Simulation summary

| compound | space group | functional | result | measured |
|---|---|---|---|---|
| double perovskite TiCoLa$_2$O$_6$ | - | r²SCAN+U shifted to the HSE06 gap | static refractive index n(0) 2.21; optical permittivity ε$_{opt}$ 4.87; real part of the complex refractive index at 589 nm 2.27; long-wavelength refractive-index anisotropy 0.022; optical birefringence at 589 nm 0.023; Abbe number V$_d$ 25 | - |
| Rb4SiS4 | P42/nmc | r²SCAN+rVV10 shifted to the HSE06 gap | static refractive index n(0) 1.86; optical permittivity ε$_{opt}$ 3.45; real part of the complex refractive index at 589 nm 1.91; long-wavelength refractive-index anisotropy 0.008; optical birefringence at 589 nm 0.008; Abbe number V$_d$ 23 | - |
| CaLaCr2O6 | Pmn21 | r²SCAN+U shifted to the HSE06 gap | static refractive index n(0) 2.70; optical permittivity ε$_{opt}$ 7.30; long-wavelength refractive-index anisotropy 1.084; optical birefringence at 589 nm 1.415; direct optical absorption onset E$_{onset}$ at 1 μm⁻¹ 1.68 eV; calculated absorption threshold measured from the band-gap energy 0.03 eV | - |
| Ce$_2$GeAt$_2$ | P$\bar{3}$m1, #164 | r²SCAN+rVV10 shifted to the HSE06 gap | static refractive index n(0) 3.18; optical permittivity ε$_{opt}$ 10.1; real part of the complex refractive index at 589 nm 3.10; long-wavelength refractive-index anisotropy 0.491; optical birefringence at 589 nm 0.756; direct optical absorption onset E$_{onset}$ at 1 μm⁻¹ 0.74 eV | - |
| Ag$_2$YTbSe$_4$ | Cmm2, #35 | r²SCAN shifted to the HSE06 gap | static refractive index n(0) 2.74; optical permittivity ε$_{opt}$ 7.50; real part of the complex refractive index at 589 nm 3.06; long-wavelength refractive-index anisotropy 0.080; optical birefringence at 589 nm 0.044; direct optical absorption onset E$_{onset}$ at 1 μm⁻¹ 2.32 eV | - |
| PbTlRbBr$_6$ | P312, #149 | r²SCAN+rVV10 shifted to the HSE06 gap | static refractive index n(0) 1.96; optical permittivity ε$_{opt}$ 3.84; real part of the complex refractive index at 589 nm 2.07; long-wavelength refractive-index anisotropy 0.031; optical birefringence at 589 nm 0.043; direct optical absorption onset E$_{onset}$ at 1 μm⁻¹ 2.48 eV | - |
| Bi$_2$InRb$_3$ | Ibam, #72 | r²SCAN+rVV10 shifted to the HSE06 gap | static refractive index n(0) 3.03; optical permittivity ε$_{opt}$ 9.21; real part of the complex refractive index at 589 nm 3.14; long-wavelength refractive-index anisotropy 0.183; optical birefringence at 589 nm 0.686; direct optical absorption onset E$_{onset}$ at 1 μm⁻¹ 0.79 eV | - |
| UTl$_6$O$_6$ | R$\bar{3}$, #148 | r²SCAN shifted to the HSE06 gap | static refractive index n(0) 2.47; optical permittivity ε$_{opt}$ 6.12; real part of the complex refractive index at 589 nm 2.65; long-wavelength refractive-index anisotropy 0.053; optical birefringence at 589 nm 0.078; direct optical absorption onset E$_{onset}$ at 1 μm⁻¹ 2.73 eV | - |
| SrInGaF6 | P312 | r²SCAN shifted to the HSE06 gap | static refractive index n(0) 1.57; optical permittivity ε$_{opt}$ 2.47; real part of the complex refractive index at 589 nm 1.60; long-wavelength refractive-index anisotropy 0.016; optical birefringence at 589 nm 0.017; Abbe number V$_d$ 25 | - |
| orthorhombic lead bromide | - | r²SCAN shifted to the HSE06 gap+SOC | static refractive index n(0) 2.42; optical permittivity ε$_{opt}$ 5.85; real part of the complex refractive index at 589 nm 2.59; long-wavelength refractive-index anisotropy 0.055; optical birefringence at 589 nm 0.067; Abbe number V$_d$ 10 | refractive index = 2.53 (white light) |
| orthorhombic Bi2 Cs4 Zn1 | No. 20 | r²SCAN shifted to the HSE06 gap+SOC | static refractive index n(0) 2.66; optical permittivity ε$_{opt}$ 7.08; real part of the complex refractive index at 589 nm 3.08; long-wavelength refractive-index anisotropy 0.618; optical birefringence at 589 nm 0.475; direct optical absorption onset E$_{onset}$ at 1 μm⁻¹ 1.21 eV | - |
| SrScP$_2$O$_8$ | C2/m, #12 | r²SCAN shifted to the HSE06 gap | static refractive index n(0) 1.81; optical permittivity ε$_{opt}$ 3.28; real part of the complex refractive index at 589 nm 2.01; long-wavelength refractive-index anisotropy 0.433; optical birefringence at 589 nm 0.833; direct optical absorption onset E$_{onset}$ at 1 μm⁻¹ 2.48 eV | - |